Computed values

the reaction RuCp(CO)* → Ru(CO)* + (Cp)* on Ru(10-15) was studied in r²SCAN+rVV10//rev-vdW-DF2 (remark: the same calculation in rev-vdW-DF2 missed its lab check), where its forward barrier E$_{a}$,fwd, referenced to the adsorbed reactant equals 0.88 eV.
Within optB88-vdW//r²SCAN+rVV10, the reaction O-H* + MoO2Cl2 → O-MoOCl2(OH)* on Si(100)-(2×1) with one Si–OH and one Si–H per dimer and all Si–OH sites along the same edge of the row (1.18 nm² cell) (remark: not checked against measurements) is found to have an adsorbed-product state energy with respect to the isolated reactants of -0.95 eV.
One H2 molecule in non-crystalline Nb$_{2}$O$_{5}$ (at one cell's bottleneck, in a ring of 6 Nb and 6 O atoms, centred 2.01 Å from the nearest atom of the undisturbed glass, closest contact H to O 2.27 Å) was studied in PBE0-D3(BJ) on r²SCAN+rVV10 geometries (remark: not checked against measurements; a learned potential made the glass; bonds of the glass change), where its overall permeation barrier along the optimal minimum-energy path (MEP) through the glass, referenced to the isolated gas species equals 0.16 eV and its overall diffusion barrier along the optimal minimum-energy path (MEP) through the glass, referenced to the lowest-energy site equals 0.36 eV.
Within PBEsol on HSE06 geometries, a vacant Ge site in alpha-quartz germania [P3$_{1}$21, no. 152] (charge -1, spin 1/2, about C1 symmetry, nucleus: Ge with 4 O at 1.73 to 1.74 Å, 4.42 Å from the atom with the most spin) (remark: this charge is never the stable one; another electronic state than HSE06's; the sign means little, as η is near 1) is found to have a germanium-73 quadrupole coupling constant (QCC) of 6.99 MHz.
An O atom (in a molecule with no bond to the surface; bonded to H and C; accepting an H bond from O, donating an H bond to O) of intact adsorbed MeOH on α-cristobalite SiO$_{2}$(101) surface with 2.4 OSi(CH3)3 and 2.4 OH groups per nm² (coverage 0.61 per nm²) was studied in r²SCAN+rVV10 (remark: one of several forms of this termination), where its bonded O–H distance equals 0.97 angstrom, its bonded O–C distance equals 1.43 angstrom, its hydrogen-bond distance to the H of the donor O–H group equals 1.71 angstrom, its H···O distance of the donated hydrogen bond equals 2.03 angstrom and its height above the topmost non-hydrogen atom of the adsorbate-free surface equals -1.9 angstrom.
An S atom (in C2H5S; bonded to C, and to 2 Hf of the surface) of the adsorbed product of the step OH* + EtSH → SEt* + H2O on (-111)-oriented monoclinic HfO$_{2}$ after surface hydroxylation (2.3 × 10¹⁴ terminal and 2.3 × 10¹⁴ bridging OH groups/cm²) (coverage 0.76 per nm²) was studied in HSE06 ΔSCF on r²SCAN+rVV10 geometries (remark: its lab check passed, but had no case like this; the product may have lower forms), where its S 2p3/2 binding energy (referenced to the vacuum level of the adsorbate-free surface, calibrated to one measured line) equals 166.61 eV.
Within DFT (PBEsol), the bcc Mo(110) / 4 atomic planes of hcp Ti(0001) / bcc W(110) junction (listed from the bottom up, matched at 15:14:15 surface cells, strained by up to 1.2%, close-packed rows parallel) (remark: the same calculation in r2SCAN missed its lab check; an idealized interface) is found to have a work of adhesion (between the lower Mo and the Ti) of 5.12 J/m² and a work of adhesion W$_{ad}$ at the Ti/upper W interface of 5.39 J m-2.
solid Cr(C6H6)(CO)3 (molecular crystal, space group P21/m, 2 formula units per primitive cell) was studied in r²SCAN+rVV10//rev-vdW-DF2 (remark: the same calculation in rev-vdW-DF2 missed its lab check on differences between like compounds), where its electronic sublimation energy (no vibrational corrections) equals 110.0 kJ mol⁻¹ and its ΔH$_{subl}$ at T = 298 K equals 103.7 kJ mol⁻¹.
Within r2SCAN meta-GGA, a Mo-on-Mg substitution in tetragonal magnesium fluoride (remark: the spin is unsure) is found to have a μ_Mo in the PAW sphere at defect charge state q = +2 of 1.75 Bohr magnetons, a μ_Mo in the PAW sphere at defect charge state q = +1 of 2.65 Bohr magnetons, a μ_Mo in the PAW sphere at defect charge state q = 0 of 1.79 Bohr magnetons and a μ_Mo in the PAW sphere at defect charge state q = -2 of 3.46 Bohr magnetons.
A Ga atom (bonded to 4 O; 3.32 Å from the defect) at an O vacancy holding two H (charge 0; as two H on metals; the missing O was bonded to 3 In and 1 Zn; nearest metals In at 2.1 Å, In at 2.3 Å, Zn at 2.3 Å, In at 2.4 Å and Zn at 2.9 Å) in amorphous InGaZnO$_{4}$ (a-InGaZnO$_{4}$) was studied in r2SCAN meta-GGA (remark: not checked against measurements; a learned potential made the glass; includes a lasting rearrangement of the glass; with the core hole its sign may differ), where its initial-state contribution to the Ga 1s binding energy shift from the average over Ga atoms in the defect-free film equals -0.09 eV and its ΔE$_{B}$(Ga 1s, initial state) with respect to the same site in the defect-free cell equals -0.17 eV.
Within RPBE//r²SCAN+rVV10, the etch step (*C)3Si(OH) + H2O(g) → (*C)2Si(OH)2 + *CH (H2O breaking the Si-C back bond) on 4H-SiC(0001) with a monolayer of OH (one on each top-layer Si) (0.98 nm² cell) (remark: not checked against measurements; on the hexagonally stacked one of this polytype's two terraces) is found to have a pre-reaction adsorption energy (negative = favorable) of -0.05 eV, an energy of reaction (infinitely separated reactants to product) of 2.85 eV and an E(product) − E(separated reactants) at the best site found of 2.71 eV.
Within r²SCAN+rVV10//PBE0-D3(BJ), the gas-phase reaction Zr(N(CH3)2)4 → Zr(N(CH3)2)3 + N(CH3)2 (remark: not checked against measurements) is found to have a ΔH$_{rxn}$ at 298 K of 339.4 kJ mol⁻¹.
A C-on-Si substitution in β-silicon nitride [P6$_{3}$/m, no. 176] (charge -1, spin 1/2, about C1 symmetry, nucleus: Si with 4 N at 1.72 to 1.79 Å, 3.0 Å from the atom with the most spin) was studied in r²SCAN on HSE06 geometries (remark: this charge is never the stable one), where its local spin population from Voronoi analysis equals 0.025 electrons.
The reaction Ru(EtCp)(NC4H4) → Ru(EtCp)* + NC4H4* (Ru(EtCp)(NC4H4) = (ethylcyclopentadienyl)(pyrrolyl)ruthenium) on bare C54-TiSi2(001) (1.57 nm² cell) was studied in optB88-vdW//r²SCAN+rVV10 (remark: not checked against measurements; the slab has a lower form), where its adsorbed-product state energy with respect to the isolated reactants equals -4.10 eV.
Within r²SCAN+rVV10, a rhombohedral-stacked WSe$_{2}$ bilayer in the AbA BcB configuration (at +4% biaxial strain, sites lettered from the bottom, anions in capitals) (remark: not checked against measurements) is found to have a vdW gap d$_{vdW}$ (atomic plane to atomic plane) of 3.220 angstrom, a potential step ΔV (upper minus lower vacuum) of -60.8 mV, a frequency of the shearing vibration between rigid layers of 14.6 cm^-1, a rigid-layer compressional mode frequency of 25.0 cm^-1, a valence band splitting at the K point (top two bands) of 68 meV and a site-averaged interlayer electrostatic potential difference φ$_{upper}$ − φ$_{lower}$ of -60.2 mV.
the gas-phase dissociation Mo(EtCp)(CO)(NO) → Mo(EtCp)(NO) + CO was studied in r²SCAN-D4//ωB97X-D3(BJ) (remark: not checked against measurements; the double hybrid and the other functionals disagree; a ground state's spin is unsure), where its BDE(0 K) equals 2.36 eV.
Within ωB97M-V//r²SCAN+rVV10, the Si$_{2}$Cl$_{6}$ + clean bixbyite Y$_{2}$O$_{3}$(111) system (coverage 0.52 per nm², intact) (remark: not checked against measurements; at best metastable, as a reacted form is lower in r2SCAN+rVV10) is found to have an adsorption energy (negative if bound) of -2.56 eV.
Zr(NEtMe)4 adsorbed on bare Cu(111) (coverage 0.67 per nm², intact) was studied in rev-vdW-DF2 (remark: the same calculation in r2SCAN+rVV10 missed its lab check), where its adsorption energy (negative if bound) equals -1.51 eV.
Within DFT (PBEsol), a free-standing 0.43 nm thick (10-10) film of Co [P63/mmc] (4 atomic layers, both faces Co-terminated and cut 0.71 Å above the next layer) is found to have a relaxed interlayer distance between layers 1 and 2 from the top of 0.576 angstrom, a relaxed interlayer distance between layers 2 and 3 from the top of 1.463 angstrom and a relaxed interlayer distance between layers 3 and 4 from the top of 0.576 angstrom.
Within ωB97M-V//ωB97X-D3(BJ), the gas-phase dissociation OMCTS⁺ → C8H23O4Si4 (SMILES [CH2][Si]1(C)O[Si](C)(C)O[Si](C)(C)O[Si](C)(C)O1) + H⁺ (parent molecule: octamethylcyclotetrasiloxane) (remark: not checked against measurements) is found to have a reaction energy for dissociation at 0 K of 8.82 eV.
Within RPBE//rev-vdW-DF2, the reaction cyclo[C(CH3)(SiH2)CHCHCHCH]* → (MeCp)* + SiH2* on Si-terminated PtSi(011) (axes b < a < c) is found to have a forward barrier E$_{a}$,fwd, referenced to the adsorbed reactant of 0.92 eV.
the gas-phase dissociative electron attachment e⁻ + WEtCl5 → WCl5⁻ + C2H5 was studied in r²SCAN-D4//ωB97X-D3(BJ) (remark: not checked against measurements), where its 0 K thermochemical limit for the reaction equals -2.20 eV.
the Si–O bond-breaking reaction of water with Si(OH)$_{3}$-OSi(OH)$_{3}$ (a cluster mimicking SiO$_{2}$) promoted by F⁻(aq) (3 further explicit waters, etchant at 1 mol/L, associative path) was studied in ωB97M-V/C-PCM//B3LYP-D4 (remark: this method missed its lab check), where its Gibbs free energy barrier at 25 °C (largest rise from the reactants or any preceding minimum) equals 66.3 kJ mol⁻¹ and its log10 of the per-bond transition state theory rate in s⁻¹ at 25 °C in 1 M etchant equals 1.2.
the gas-phase ion-pair formation e⁻ + TiCp2 → TiCp⁺ + Cp⁻ + e⁻ was studied in r²SCAN-D4//ωB97X-D3(BJ) (remark: not checked against measurements), where its 0 K thermochemical limit for the reaction equals 8.52 eV.
Within r²SCAN+rVV10, Ruddlesden-Popper Sr3Ti2O7 ((001) film at -3% biaxial strain, space group Ccce, the ideal Ruddlesden-Popper cell's axes a ≤ b) (remark: this method missed its lab check; r2SCAN+rVV10 missed a lab check of how strain shifts anatase's soft mode) is found to have a soft TO mode frequency for E ∥ a of 212 cm^-1, a soft-mode wavenumber along b of 212 cm^-1, a soft TO mode frequency for E ∥ c of 194 cm^-1, a fractional soft-mode contribution to ε$_{ion}$ along a of 0.20, a relative contribution of the soft mode to the lattice dielectric constant along b of 0.20 and a soft-mode dielectric strength normalised to the sum over all polar phonons (E ∥ c) of 0.12.
Within harmonic transition-state theory on rev-vdW-DF2, decomposition of adsorbed CHC(C)CH to adsorbed CHCC and adsorbed CH on the Mo(111) surface (remark: this method missed its lab check on barriers; the barrier may be too low, as DFT didn't follow the whole path) is found to have a log10(k$_{f}$/s⁻¹) at 200 °C of 5.7, a log10(k$_{f}$/s⁻¹) at 300 °C of 7.1, a log10(k$_{f}$/s⁻¹) at 400 °C of 8.0 and a log10 of the reverse reaction rate per site in s⁻¹ at unit coverages and 300 °C of 3.7.
Within r²SCAN+rVV10, Rh_2 on TiN(111) whose next N layer is fully replaced by F (lowest form found, including any reaction with the surface) (remark: this method missed its lab check; it reacts with the surface, and a lower structure may well be missing; an idealized termination) is found to have a −E$_{form}$ per atom of the adsorbed cluster, relative to isolated adatoms (positive = stable) of 1.03 eV, an E$_{f}$/atom, referenced to the bulk metal of 2.38 eV and an energy released per atom on forming the adsorbed cluster from free gas-phase atoms (positive if exothermic) of 3.41 eV.
Within B2GP-PLYP-D3(BJ)//ωB97X-D3(BJ), the gas-phase dissociation Mo(SiMe3)F5 → Mo(SiMe3)F4 + F (remark: not checked against measurements; the neutral has a lower form) is found to have a BDE(0 K) of 3.61 eV.
gaseous AlH2(NH3) (name: amminedihydridoaluminium) was studied in binary-encounter-Bethe (BEB) theory on Hartree-Fock orbitals with an ωB97M-V threshold (remark: not checked against measurements), where its total ionization cross section at an incident electron energy of 8 eV equals 0.694 Å², its total ionization cross section at an incident electron energy of 10 eV equals 1.36 Å², its total ionization cross section at an incident electron energy of 12 eV equals 2.12 Å², its total ionization cross section at an incident electron energy of 15 eV equals 3.36 Å², its total ionization cross section at an incident electron energy of 20 eV equals 4.96 Å² and its total ionization cross section at an incident electron energy of 30 eV equals 6.93 Å².
Within HSE06+rVV10 on r²SCAN+rVV10 geometries, one Ta atom on free-standing monolayer 1H-MoSe2 with one Mo vacancy (where it lands, in a periodic sheet of 80 atoms) is found to have an absolute HOMO level on the vacuum scale, atom side of -5.79 eV and an ε$_{LUMO}$ relative to E$_{vac}$ on the atom's side of -5.36 eV.
A Zn atom (bonded to 4 O; 3.73 Å from the defect) at interstitial H (charge -1; as H on metal; nearest metals In at 1.8 Å, In at 2.3 Å, In at 2.4 Å, Zn at 2.7 Å and In at 3.4 Å) in non-crystalline In–Ga–Zn oxide with [In]:[Ga]:[Zn] = 5:1:3 was studied in LAK on r²SCAN geometries (remark: such values missed their lab check; a learned potential made the glass; usually not the lowest form at this charge; includes a lasting rearrangement of the glass), where its ⁶⁷Zn quadrupolar coupling constant C_Q equals 18.6 MHz.
a single H atom inserted into amorphous Ta$_{36}$Si$_{14}$N$_{50}$ (in one cell, at the highest saddle of the easiest endless path, with nearby atoms Si 1.56, Ta 1.81, Ta 1.84 Å away, without zero-point energy) was studied in r2SCAN meta-GGA (remark: not checked against measurements; for H in metallic glasses such barriers are mostly above the measured ones; a learned potential made the glass), where its overall activation barrier per atom for permeation from H$_{2}$ in the gas phase equals 1.51 eV and its activation energy of the diffusion coefficient equals 2.35 eV.